Relaxed structures from a DFT study of these cases:
- MoOF4 adsorbed on a full inhibitor layer of acetic acid (bound by AcOH → C2H3O* + O* + ½ H2; 3.9 per nm²) on bare Mo(110)
- the reaction MoOF4 → MoOF3* + F* at a full inhibitor layer of acetic acid (bound by AcOH → C2H3O* + O* + ½ H2; 3.9 per nm²) on bare Mo(110)
- the reaction MoOF4 → MoF4* + O* at a full inhibitor layer of acetic acid (bound by AcOH → C2H3O* + O* + ½ H2; 3.9 per nm²) on bare Mo(110)
- the reaction [O]* + MoOF4 → F* + [O]MoOF3* at a full inhibitor layer of acetic acid (bound by AcOH → C2H3O* + O* + ½ H2; 3.9 per nm²) on bare Mo(110)
- MoOF4 adsorbed on a full inhibitor layer of acetic acid (bound by AcOH → C2H3O* + O* + ½ H2; 3.9 per nm²), less one molecule per cell, on bare Mo(110)

They can include metastable forms and reference structures, such as a clean host or a free molecule. Learned potentials proposed many of the starting structures, and made any amorphous part.

A slab (C12F4H18Mo89O13), relaxed in r2SCAN+rVV10 with the first 44 atoms held:
136
Lattice="12.9631 0 0 -6.1003 11.8623 0 0 0 25" pbc="T T F"
Mo 6.482 0 6
Mo 9.15 0.539 6
Mo 11.819 1.078 6
Mo 1.525 1.618 6
Mo 4.194 2.157 6
Mo 6.863 2.696 6
Mo 9.532 3.235 6
Mo -0.762 3.774 6
Mo 1.906 4.314 6
Mo 4.575 4.853 6
Mo 7.244 5.392 6
Mo -3.05 5.931 6
Mo -0.381 6.47 6
Mo 2.288 7.01 6
Mo 4.957 7.549 6
Mo 7.625 8.088 6
Mo -2.669 8.627 6
Mo 0 9.166 6
Mo 2.669 9.706 6
Mo 5.338 10.245 6
Mo -4.957 10.784 6
Mo -2.288 11.323 6
Mo 0 0 8.223
Mo 2.669 0.539 8.223
Mo 5.338 1.078 8.223
Mo 8.007 1.618 8.223
Mo 10.676 2.157 8.223
Mo 0.381 2.696 8.223
Mo 3.05 3.235 8.223
Mo 5.719 3.774 8.223
Mo 8.388 4.314 8.223
Mo -1.906 4.853 8.223
Mo 0.763 5.392 8.223
Mo 3.431 5.931 8.223
Mo 6.1 6.47 8.223
Mo 8.769 7.01 8.223
Mo -1.525 7.549 8.223
Mo 1.144 8.088 8.223
Mo 3.813 8.627 8.223
Mo 6.482 9.166 8.223
Mo -3.813 9.706 8.223
Mo -1.144 10.245 8.223
Mo 1.525 10.784 8.223
Mo 4.194 11.323 8.223
Mo 1.529 1.616 10.435
Mo 1.872 4.322 10.398
Mo 4.587 4.857 10.421
Mo 9.9 5.922 10.44
Mo 2.312 7.007 10.42
Mo 0.015 9.169 10.387
Mo 2.685 9.715 10.44
Mo 5.349 10.258 10.449
Mo 6.481 0.007 10.484
Mo 9.16 0.545 10.45
Mo 11.839 1.062 10.461
Mo 4.209 2.187 10.474
Mo 6.86 2.705 10.51
Mo 9.51 3.233 10.502
Mo -0.779 3.745 10.456
Mo 7.276 5.403 10.472
Mo -0.396 6.473 10.454
Mo 4.982 7.55 10.491
Mo 7.642 8.107 10.462
Mo -2.645 8.655 10.516
Mo -4.915 10.795 10.467
Mo -2.279 11.36 10.514
Mo 3.045 3.259 12.526
Mo 0.783 5.423 12.527
Mo 0.019 0.157 12.591
Mo 3.377 5.936 12.628
Mo 6.014 6.479 12.649
Mo -1.537 7.571 12.622
Mo 1.194 8.085 12.604
Mo 3.874 8.65 12.613
Mo 1.491 10.701 12.622
Mo 2.689 0.615 12.693
Mo 8.017 1.571 12.708
Mo 10.702 2.157 12.707
Mo 0.327 2.797 12.708
Mo 5.747 3.902 12.714
Mo 8.451 4.34 12.688
Mo -1.829 4.879 12.659
Mo 8.79 7.12 12.708
Mo 6.568 9.31 12.681
Mo -3.913 9.83 12.748
Mo 4.22 11.287 12.723
Mo 5.36 1.078 12.802
Mo -1.103 10.302 12.792
O 1.829 6.55 13.826
O 4.476 7.108 13.812
O 2.636 11.8 13.828
O -0.252 4.359 13.88
O 4.956 9.782 13.857
O 11.532 0.538 14.145
O 3.866 2.009 14.087
O 9.218 2.618 14.083
O 9.4 5.615 14.14
O 7.13 7.664 14.067
O -0.355 8.615 14.121
C 4.337 3.364 14.21
C -2.385 6.384 14.196
C 0.645 9.571 14.249
C -0.607 1.637 14.266
C 8.128 8.628 14.288
O 6.68 1.566 14.377
C -2.081 11.14 14.427
O -3.443 11.194 14.376
F 7.082 4.13 14.505
Mo 7.87 2.417 15.538
C 4.094 3.925 15.572
H 4.338 4.989 15.587
C -1.871 6.448 15.604
H -0.806 6.672 15.613
C -0.301 1.938 15.699
C 1.159 9.659 15.655
H 0.343 2.811 15.789
C 8.336 8.799 15.761
H 1.794 10.535 15.786
C -1.598 11.534 15.79
H -0.528 11.717 15.828
H 3.042 3.806 15.86
H 1.755 8.764 15.864
H -3.717 9.354 15.974
H 3.974 0.568 16.126
H -2.05 5.486 16.093
H 0.188 1.074 16.161
H 11.727 2.127 16.238
H -2.391 7.22 16.177
H 8.371 7.819 16.245
H 7.489 9.349 16.184
H 4.715 3.417 16.315
F 8.789 1.042 16.389
H 0.338 9.685 16.374
F 8.754 3.778 16.461
H -1.846 10.728 16.492
F 6.57 2.391 16.906

A slab (C12F4H18Mo89O13), relaxed in r2SCAN+rVV10 with the first 44 atoms held:
136
Lattice="12.9631 0 0 -6.1003 11.8623 0 0 0 25" pbc="T T F"
Mo 6.482 0 6
Mo 9.15 0.539 6
Mo 11.819 1.078 6
Mo 1.525 1.618 6
Mo 4.194 2.157 6
Mo 6.863 2.696 6
Mo 9.532 3.235 6
Mo -0.762 3.774 6
Mo 1.906 4.314 6
Mo 4.575 4.853 6
Mo 7.244 5.392 6
Mo -3.05 5.931 6
Mo -0.381 6.47 6
Mo 2.288 7.01 6
Mo 4.957 7.549 6
Mo 7.625 8.088 6
Mo -2.669 8.627 6
Mo 0 9.166 6
Mo 2.669 9.706 6
Mo 5.338 10.245 6
Mo -4.957 10.784 6
Mo -2.288 11.323 6
Mo 0 0 8.223
Mo 2.669 0.539 8.223
Mo 5.338 1.078 8.223
Mo 8.007 1.618 8.223
Mo 10.676 2.157 8.223
Mo 0.381 2.696 8.223
Mo 3.05 3.235 8.223
Mo 5.719 3.774 8.223
Mo 8.388 4.314 8.223
Mo -1.906 4.853 8.223
Mo 0.763 5.392 8.223
Mo 3.431 5.931 8.223
Mo 6.1 6.47 8.223
Mo 8.769 7.01 8.223
Mo -1.525 7.549 8.223
Mo 1.144 8.088 8.223
Mo 3.813 8.627 8.223
Mo 6.482 9.166 8.223
Mo -3.813 9.706 8.223
Mo -1.144 10.245 8.223
Mo 1.525 10.784 8.223
Mo 4.194 11.323 8.223
Mo 1.528 1.617 10.438
Mo 1.876 4.319 10.406
Mo 4.592 4.857 10.426
Mo 9.9 5.923 10.441
Mo 2.314 7.007 10.419
Mo 0.018 9.17 10.39
Mo 2.686 9.718 10.446
Mo 6.475 0.005 10.48
Mo 9.145 0.555 10.465
Mo 11.831 1.063 10.457
Mo 4.208 2.189 10.47
Mo 6.865 2.714 10.49
Mo 9.515 3.238 10.501
Mo -0.773 3.754 10.46
Mo 7.27 5.408 10.465
Mo -0.391 6.476 10.456
Mo 4.983 7.55 10.493
Mo 7.637 8.108 10.46
Mo -2.644 8.653 10.514
Mo 5.342 10.262 10.454
Mo -4.919 10.785 10.459
Mo -2.278 11.36 10.512
Mo 3.063 3.272 12.53
Mo 0.785 5.429 12.532
Mo 0.025 0.151 12.579
Mo 3.385 5.933 12.626
Mo 6.032 6.486 12.64
Mo -1.524 7.566 12.63
Mo 1.208 8.084 12.606
Mo 3.883 8.646 12.619
Mo 1.492 10.715 12.623
Mo 2.69 0.597 12.66
Mo 7.969 1.579 12.688
Mo 10.729 2.153 12.669
Mo 0.308 2.803 12.72
Mo 5.776 3.828 12.703
Mo 8.443 4.334 12.708
Mo -1.834 4.903 12.661
Mo 8.805 7.115 12.712
Mo 6.57 9.3 12.682
Mo -3.912 9.825 12.742
Mo 4.229 11.279 12.73
Mo 5.37 1.099 12.766
Mo -1.102 10.289 12.79
O 1.838 6.553 13.83
O 4.491 7.092 13.812
O 2.635 11.852 13.806
O -0.26 4.369 13.886
O 4.963 9.778 13.868
O 9.18 2.708 13.993
O 3.815 1.935 14.076
O 9.45 5.572 14.142
O 7.147 7.652 14.077
O -0.336 8.629 14.123
O 11.52 0.561 14.154
C 4.427 3.216 14.206
C -2.432 6.455 14.224
C 0.672 9.579 14.248
C -0.559 1.608 14.265
C 8.127 8.633 14.289
C -2.107 11.089 14.426
O -3.459 11.195 14.366
F 7.122 4.141 14.466
F 6.743 1.484 14.705
C 4.249 3.77 15.581
H 4.661 4.778 15.639
C 1.201 9.656 15.649
C -0.208 1.897 15.69
C -1.988 6.582 15.651
Mo 8.238 2.517 15.761
H 0.548 2.678 15.757
H 3.184 3.811 15.839
H -1.437 7.504 15.82
C 8.331 8.827 15.76
H 1.851 10.522 15.771
C -1.617 11.447 15.796
H -0.551 11.653 15.824
H -1.325 5.74 15.881
H 1.786 8.751 15.851
H -3.687 9.321 15.973
H 3.934 0.456 16.163
H 0.165 0.987 16.169
H -1.102 2.228 16.229
H 7.521 9.447 16.158
H 4.766 3.149 16.316
H -2.847 6.512 16.32
H 8.295 7.861 16.27
O 9.02 1.209 16.41
F 9.242 3.949 16.432
H 0.392 9.695 16.38
H -1.836 10.614 16.476
F 6.856 2.933 16.959

A slab (C12F4H18Mo89O13, net moment 1.1 μB), relaxed in r2SCAN+rVV10 with the first 44 atoms held:
136
Lattice="12.9631 0 0 -6.1003 11.8623 0 0 0 25" pbc="T T F"
Mo 6.482 0 6
Mo 9.15 0.539 6
Mo 11.819 1.078 6
Mo 1.525 1.618 6
Mo 4.194 2.157 6
Mo 6.863 2.696 6
Mo 9.532 3.235 6
Mo -0.762 3.774 6
Mo 1.906 4.314 6
Mo 4.575 4.853 6
Mo 7.244 5.392 6
Mo -3.05 5.931 6
Mo -0.381 6.47 6
Mo 2.288 7.01 6
Mo 4.957 7.549 6
Mo 7.625 8.088 6
Mo -2.669 8.627 6
Mo 0 9.166 6
Mo 2.669 9.706 6
Mo 5.338 10.245 6
Mo -4.957 10.784 6
Mo -2.288 11.323 6
Mo 0 0 8.223
Mo 2.669 0.539 8.223
Mo 5.338 1.078 8.223
Mo 8.007 1.618 8.223
Mo 10.676 2.157 8.223
Mo 0.381 2.696 8.223
Mo 3.05 3.235 8.223
Mo 5.719 3.774 8.223
Mo 8.388 4.314 8.223
Mo -1.906 4.853 8.223
Mo 0.763 5.392 8.223
Mo 3.431 5.931 8.223
Mo 6.1 6.47 8.223
Mo 8.769 7.01 8.223
Mo -1.525 7.549 8.223
Mo 1.144 8.088 8.223
Mo 3.813 8.627 8.223
Mo 6.482 9.166 8.223
Mo -3.813 9.706 8.223
Mo -1.144 10.245 8.223
Mo 1.525 10.784 8.223
Mo 4.194 11.323 8.223
Mo 9.159 0.546 10.449
Mo 1.529 1.614 10.435
Mo 1.872 4.32 10.4
Mo 4.585 4.857 10.42
Mo 9.895 5.922 10.445
Mo 2.312 7.008 10.42
Mo 0.015 9.17 10.389
Mo 2.685 9.716 10.441
Mo 5.348 10.258 10.449
Mo 6.48 0.006 10.483
Mo 11.838 1.063 10.456
Mo 4.209 2.187 10.475
Mo 6.863 2.711 10.508
Mo 9.513 3.236 10.501
Mo -0.777 3.747 10.456
Mo 7.271 5.408 10.463
Mo -0.396 6.473 10.455
Mo 4.981 7.551 10.491
Mo 7.64 8.108 10.462
Mo -2.644 8.654 10.517
Mo -4.914 10.792 10.464
Mo -2.279 11.359 10.513
Mo 3.041 3.26 12.526
Mo 0.784 5.424 12.529
Mo 0.023 0.15 12.58
Mo 3.379 5.935 12.629
Mo 6.023 6.473 12.648
Mo -1.534 7.571 12.625
Mo 1.196 8.086 12.606
Mo 3.875 8.651 12.614
Mo 1.494 10.702 12.624
Mo 2.694 0.61 12.691
Mo 8.015 1.58 12.694
Mo 10.716 2.155 12.683
Mo 0.319 2.797 12.715
Mo 5.75 3.903 12.711
Mo 8.449 4.324 12.725
Mo -1.826 4.885 12.666
Mo 8.801 7.105 12.71
Mo 6.569 9.307 12.68
Mo -3.913 9.824 12.749
Mo 4.225 11.291 12.724
Mo 5.367 1.078 12.799
Mo -1.103 10.305 12.794
O 1.833 6.552 13.827
O 4.481 7.107 13.807
O 2.64 11.815 13.821
O -0.251 4.361 13.885
O 4.96 9.784 13.856
O 9.193 2.688 14.011
O 11.526 0.555 14.147
O 3.863 2.005 14.082
O 7.133 7.662 14.065
O -0.35 8.618 14.122
C 4.337 3.361 14.202
O 9.398 5.625 14.162
C -2.38 6.383 14.208
C -0.576 1.62 14.267
C 8.131 8.624 14.287
C 0.646 9.577 14.252
O 6.676 1.564 14.376
C -2.085 11.135 14.432
O -3.447 11.191 14.376
F 7.055 4.141 14.514
Mo 7.837 2.409 15.573
C 4.123 3.913 15.572
H 4.368 4.977 15.589
C -1.86 6.452 15.613
H -0.799 6.695 15.619
C -0.247 1.908 15.697
C 1.156 9.67 15.658
H 0.433 2.754 15.782
C 8.335 8.795 15.76
H 1.787 10.549 15.79
C -1.604 11.534 15.793
H -0.536 11.723 15.832
H 3.078 3.794 15.882
H 1.755 8.777 15.87
H -3.722 9.356 15.977
H 3.963 0.566 16.127
H -2.018 5.485 16.099
H 0.21 1.025 16.155
H 11.793 2.135 16.243
H -2.393 7.211 16.192
H 8.375 7.815 16.243
H 7.483 9.339 16.182
H 4.759 3.4 16.3
F 8.796 1.037 16.394
H 0.334 9.694 16.376
F 8.735 3.783 16.459
H -1.849 10.729 16.497
F 6.561 2.311 16.967

A slab (C12F4H18Mo89O13, net moment 1 μB), relaxed in r2SCAN+rVV10 with the first 44 atoms held:
136
Lattice="12.9631 0 0 -6.1003 11.8623 0 0 0 25" pbc="T T F"
Mo 6.482 0 6
Mo 9.15 0.539 6
Mo 11.819 1.078 6
Mo 1.525 1.618 6
Mo 4.194 2.157 6
Mo 6.863 2.696 6
Mo 9.532 3.235 6
Mo -0.762 3.774 6
Mo 1.906 4.314 6
Mo 4.575 4.853 6
Mo 7.244 5.392 6
Mo -3.05 5.931 6
Mo -0.381 6.47 6
Mo 2.288 7.01 6
Mo 4.957 7.549 6
Mo 7.625 8.088 6
Mo -2.669 8.627 6
Mo 0 9.166 6
Mo 2.669 9.706 6
Mo 5.338 10.245 6
Mo -4.957 10.784 6
Mo -2.288 11.323 6
Mo 0 0 8.223
Mo 2.669 0.539 8.223
Mo 5.338 1.078 8.223
Mo 8.007 1.618 8.223
Mo 10.676 2.157 8.223
Mo 0.381 2.696 8.223
Mo 3.05 3.235 8.223
Mo 5.719 3.774 8.223
Mo 8.388 4.314 8.223
Mo -1.906 4.853 8.223
Mo 0.763 5.392 8.223
Mo 3.431 5.931 8.223
Mo 6.1 6.47 8.223
Mo 8.769 7.01 8.223
Mo -1.525 7.549 8.223
Mo 1.144 8.088 8.223
Mo 3.813 8.627 8.223
Mo 6.482 9.166 8.223
Mo -3.813 9.706 8.223
Mo -1.144 10.245 8.223
Mo 1.525 10.784 8.223
Mo 4.194 11.323 8.223
Mo 1.528 1.616 10.439
Mo 1.877 4.32 10.405
Mo 4.592 4.858 10.426
Mo 9.9 5.923 10.442
Mo 2.315 7.008 10.419
Mo 0.018 9.17 10.391
Mo 2.686 9.718 10.446
Mo 6.472 0.004 10.478
Mo 9.146 0.554 10.463
Mo 11.831 1.065 10.46
Mo 4.209 2.189 10.471
Mo 6.866 2.717 10.489
Mo 9.517 3.236 10.498
Mo -0.771 3.754 10.459
Mo 7.27 5.409 10.466
Mo -0.391 6.476 10.456
Mo 4.983 7.551 10.492
Mo 7.638 8.108 10.46
Mo -2.644 8.653 10.515
Mo 5.343 10.262 10.454
Mo -4.92 10.786 10.459
Mo -2.279 11.36 10.511
Mo 3.061 3.272 12.529
Mo 0.787 5.43 12.532
Mo 0.027 0.148 12.579
Mo 3.386 5.934 12.628
Mo 6.032 6.49 12.639
Mo -1.523 7.571 12.633
Mo 1.208 8.086 12.607
Mo 3.883 8.65 12.619
Mo 1.49 10.718 12.623
Mo 2.695 0.596 12.662
Mo 7.981 1.578 12.682
Mo 10.728 2.16 12.671
Mo 0.304 2.806 12.721
Mo 5.771 3.835 12.703
Mo 8.448 4.321 12.717
Mo -1.838 4.911 12.661
Mo 8.809 7.109 12.714
Mo 6.571 9.3 12.682
Mo -3.912 9.824 12.742
Mo 4.226 11.282 12.73
Mo 5.377 1.101 12.764
Mo -1.102 10.29 12.79
O 1.839 6.555 13.83
O 4.49 7.096 13.811
O 2.635 11.851 13.81
O -0.26 4.371 13.886
O 4.965 9.782 13.867
O 9.153 2.694 13.986
O 11.515 0.572 14.148
O 3.813 1.939 14.075
O 9.464 5.567 14.143
O 7.151 7.648 14.078
O -0.335 8.631 14.125
C 4.427 3.218 14.206
C -2.425 6.458 14.229
C 0.673 9.582 14.249
C -0.551 1.606 14.264
C 8.13 8.629 14.288
F 7.11 4.171 14.444
C -2.104 11.096 14.425
O -3.457 11.193 14.367
F 6.765 1.518 14.682
C 4.251 3.772 15.581
H 4.651 4.785 15.636
C -0.192 1.885 15.689
C -1.979 6.576 15.655
C 1.2 9.661 15.651
Mo 8.235 2.51 15.822
H 0.574 2.657 15.756
H 3.187 3.801 15.846
H -1.397 7.479 15.822
C 8.34 8.824 15.758
H 1.853 10.525 15.771
C -1.611 11.466 15.791
H -0.546 11.68 15.813
H -1.349 5.71 15.89
H 1.78 8.754 15.857
H -3.667 9.297 15.968
H 3.935 0.472 16.156
H 0.171 0.969 16.166
H -1.081 2.226 16.231
H 7.545 9.464 16.155
H 4.78 3.16 16.314
H -2.841 6.538 16.323
H 8.282 7.861 16.271
F 9.256 3.96 16.447
H 0.39 9.707 16.381
O 8.992 1.195 16.486
H -1.82 10.635 16.475
F 6.845 2.992 16.999

A slab (C12F4H18Mo89O13), relaxed in r2SCAN+rVV10 with the first 44 atoms held:
136
Lattice="12.9631 0 0 -6.1003 11.8623 0 0 0 25" pbc="T T F"
Mo 6.482 0 6
Mo 9.15 0.539 6
Mo 11.819 1.078 6
Mo 1.525 1.618 6
Mo 4.194 2.157 6
Mo 6.863 2.696 6
Mo 9.532 3.235 6
Mo -0.762 3.774 6
Mo 1.906 4.314 6
Mo 4.575 4.853 6
Mo 7.244 5.392 6
Mo -3.05 5.931 6
Mo -0.381 6.47 6
Mo 2.288 7.01 6
Mo 4.957 7.549 6
Mo 7.625 8.088 6
Mo -2.669 8.627 6
Mo 0 9.166 6
Mo 2.669 9.706 6
Mo 5.338 10.245 6
Mo -4.957 10.784 6
Mo -2.288 11.323 6
Mo 0 0 8.223
Mo 2.669 0.539 8.223
Mo 5.338 1.078 8.223
Mo 8.007 1.618 8.223
Mo 10.676 2.157 8.223
Mo 0.381 2.696 8.223
Mo 3.05 3.235 8.223
Mo 5.719 3.774 8.223
Mo 8.388 4.314 8.223
Mo -1.906 4.853 8.223
Mo 0.763 5.392 8.223
Mo 3.431 5.931 8.223
Mo 6.1 6.47 8.223
Mo 8.769 7.01 8.223
Mo -1.525 7.549 8.223
Mo 1.144 8.088 8.223
Mo 3.813 8.627 8.223
Mo 6.482 9.166 8.223
Mo -3.813 9.706 8.223
Mo -1.144 10.245 8.223
Mo 1.525 10.784 8.223
Mo 4.194 11.323 8.223
Mo 1.906 4.321 10.445
Mo 9.894 5.929 10.432
Mo 2.313 7.004 10.41
Mo 0.018 9.169 10.379
Mo 0.385 11.837 10.423
Mo 9.15 0.552 10.476
Mo 11.831 1.077 10.471
Mo 1.545 1.64 10.462
Mo 4.2 2.171 10.469
Mo 6.863 2.706 10.451
Mo 9.514 3.249 10.501
Mo -0.76 3.763 10.455
Mo 4.604 4.854 10.459
Mo 7.254 5.413 10.475
Mo -0.387 6.476 10.454
Mo 4.966 7.555 10.489
Mo 7.619 8.101 10.462
Mo -2.651 8.644 10.505
Mo 2.687 9.716 10.452
Mo 5.336 10.262 10.457
Mo -4.924 10.79 10.453
Mo -2.293 11.34 10.491
Mo 0.779 5.439 12.536
Mo 0.026 0.142 12.568
Mo 5.402 1.102 12.634
Mo 5.7 3.798 12.645
Mo 8.471 4.211 12.646
Mo -1.515 7.579 12.615
Mo 1.188 8.108 12.582
Mo 3.893 8.647 12.606
Mo 1.468 10.727 12.629
Mo 2.672 0.634 12.713
Mo 7.966 1.561 12.691
Mo 10.689 2.189 12.686
Mo 0.282 2.804 12.712
Mo 3.1 3.29 12.686
Mo -1.814 4.935 12.668
Mo 3.38 5.904 12.668
Mo 6.098 6.448 12.709
Mo 8.846 7.07 12.719
Mo 6.559 9.252 12.668
Mo -3.936 9.813 12.728
Mo -1.126 10.288 12.741
Mo 4.206 11.284 12.749
O 8.698 0.013 13.844
O 1.804 6.621 13.804
O 9.119 2.718 13.88
O -0.256 4.377 13.896
O 4.955 9.774 13.867
O 4.453 7.099 13.981
O 9.466 5.47 14.126
O 7.212 7.633 14.09
O -0.353 8.631 14.118
O 11.496 0.589 14.153
C -0.516 1.576 14.243
C 4.657 2.276 14.22
C -2.479 6.428 14.218
C 0.639 9.596 14.245
O 3.27 2.012 14.29
C 8.147 8.645 14.287
O -3.53 11.152 14.338
F 6.081 5.145 14.414
C -2.168 11.093 14.353
F 3.44 4.89 14.838
H 6.065 3.293 15.521
C -0.071 1.823 15.649
C 5.226 2.603 15.57
C -2.037 6.573 15.643
C 1.162 9.676 15.645
H 0.749 2.541 15.681
C -1.672 11.33 15.746
Mo 4.352 6.376 15.84
H -1.419 7.457 15.784
H 1.757 8.782 15.85
C 8.372 8.858 15.753
H 1.798 10.552 15.77
H -0.611 11.553 15.78
H -1.44 5.694 15.91
H -3.599 9.256 15.949
H 5.602 1.691 16.039
H 0.259 0.883 16.103
H 7.634 9.571 16.133
H 3.855 0.271 16.213
H -0.909 2.216 16.234
H 4.458 3.03 16.214
H -2.903 6.609 16.306
H 8.223 7.921 16.29
H -1.848 10.42 16.332
F 5.832 7.38 16.382
H 0.353 9.696 16.377
O 3.075 7.171 16.532
F 4.851 5.069 17.079

A slab (C12F4H18Mo89O13, net moment 1 μB), relaxed in r2SCAN+rVV10 with the first 44 atoms held:
136
Lattice="12.9631 0 0 -6.1003 11.8623 0 0 0 25" pbc="T T F"
Mo 6.482 0 6
Mo 9.15 0.539 6
Mo 11.819 1.078 6
Mo 1.525 1.618 6
Mo 4.194 2.157 6
Mo 6.863 2.696 6
Mo 9.532 3.235 6
Mo -0.762 3.774 6
Mo 1.906 4.314 6
Mo 4.575 4.853 6
Mo 7.244 5.392 6
Mo -3.05 5.931 6
Mo -0.381 6.47 6
Mo 2.288 7.01 6
Mo 4.957 7.549 6
Mo 7.625 8.088 6
Mo -2.669 8.627 6
Mo 0 9.166 6
Mo 2.669 9.706 6
Mo 5.338 10.245 6
Mo -4.957 10.784 6
Mo -2.288 11.323 6
Mo 0 0 8.223
Mo 2.669 0.539 8.223
Mo 5.338 1.078 8.223
Mo 8.007 1.618 8.223
Mo 10.676 2.157 8.223
Mo 0.381 2.696 8.223
Mo 3.05 3.235 8.223
Mo 5.719 3.774 8.223
Mo 8.388 4.314 8.223
Mo -1.906 4.853 8.223
Mo 0.763 5.392 8.223
Mo 3.431 5.931 8.223
Mo 6.1 6.47 8.223
Mo 8.769 7.01 8.223
Mo -1.525 7.549 8.223
Mo 1.144 8.088 8.223
Mo 3.813 8.627 8.223
Mo 6.482 9.166 8.223
Mo -3.813 9.706 8.223
Mo -1.144 10.245 8.223
Mo 1.525 10.784 8.223
Mo 4.194 11.323 8.223
Mo 6.862 2.705 10.449
Mo 9.895 5.929 10.433
Mo 2.312 7.007 10.405
Mo 0.017 9.17 10.379
Mo 2.687 9.718 10.449
Mo 0.386 11.835 10.42
Mo 9.15 0.553 10.476
Mo 11.832 1.077 10.472
Mo 1.549 1.642 10.469
Mo 4.2 2.169 10.469
Mo 9.515 3.249 10.501
Mo -0.76 3.764 10.455
Mo 1.907 4.318 10.451
Mo 4.603 4.853 10.461
Mo 7.254 5.412 10.471
Mo -0.387 6.476 10.454
Mo 4.964 7.555 10.489
Mo 7.619 8.099 10.462
Mo -2.651 8.643 10.506
Mo 5.335 10.263 10.456
Mo -4.924 10.789 10.453
Mo -2.293 11.34 10.491
Mo 0.776 5.441 12.533
Mo 0.028 0.141 12.567
Mo 5.402 1.1 12.629
Mo 5.704 3.795 12.637
Mo 8.468 4.215 12.642
Mo -1.516 7.577 12.616
Mo 1.194 8.107 12.582
Mo 3.891 8.647 12.605
Mo 1.469 10.727 12.628
Mo 2.674 0.636 12.716
Mo 7.966 1.561 12.689
Mo 10.69 2.189 12.685
Mo 0.279 2.804 12.718
Mo 3.101 3.296 12.717
Mo -1.816 4.934 12.67
Mo 3.381 5.913 12.666
Mo 6.096 6.441 12.717
Mo 8.841 7.074 12.719
Mo 6.563 9.248 12.667
Mo -3.934 9.81 12.734
Mo -1.128 10.287 12.74
Mo 4.21 11.283 12.749
O 8.701 0.015 13.84
O 1.801 6.621 13.804
O 9.119 2.721 13.875
O -0.258 4.38 13.897
O 4.96 9.773 13.863
O 4.456 7.102 13.951
O 9.467 5.472 14.121
O 7.21 7.63 14.091
O -0.347 8.632 14.115
O 11.501 0.588 14.154
C -0.514 1.577 14.247
C 4.662 2.245 14.226
C -2.482 6.434 14.217
C 0.644 9.596 14.245
O 3.274 1.993 14.302
C 8.134 8.649 14.297
O -3.542 11.153 14.341
F 6.068 5.118 14.395
C -2.182 11.075 14.356
F 3.419 4.831 14.726
H 6.097 3.245 15.51
C 5.239 2.58 15.569
C -2.051 6.588 15.644
C 1.17 9.674 15.644
C -0.069 1.82 15.654
H 0.751 2.537 15.687
C -1.68 11.299 15.749
Mo 4.279 6.332 15.849
H -1.435 7.473 15.784
H 1.778 8.788 15.843
C 8.33 8.87 15.765
H 1.794 10.558 15.773
H -0.62 11.525 15.78
H -1.457 5.712 15.924
H -3.651 9.281 15.982
H 0.262 0.878 16.104
H 5.589 1.664 16.05
H 7.574 9.575 16.125
H 3.847 0.235 16.226
H -0.906 2.21 16.241
H 4.487 3.037 16.209
H -2.923 6.63 16.299
H 8.176 7.934 16.303
H -1.85 10.384 16.328
F 5.768 7.348 16.384
H 0.363 9.678 16.379
O 2.984 7.101 16.539
F 4.832 5.028 17.085
